crystal & symmetry & functional & average distance from Fe to its 6 nearest neighbors [Å] & average distance from Co to its 6 nearest neighbors [Å] \\
\hline
Sc$_4$FeCo$_3$Rh$_4$ & No. 10 & DFT-PBE & 2.473 & 2.493 \\